Formula; Symmetry; Theory; Result
LaRhGe; P21/c; DFT-r2SCAN; mean interband ε2 from 800 to 2500 nm 27
TaCoAl; P-62m; DFT-r2SCAN; bulk modulus 198 GPa
CsHIF7; P-1; DFT-r2SCAN; bulk modulus 14 GPa
KNa3Tl2I6; C2/m, monoclinic; r²SCAN+rVV10; "nearest neighbours (Na–I) 3.21 Å; nearest neighbours (K–I) 3.46 Å; nearest neighbours (Tl–I) 3.47 Å"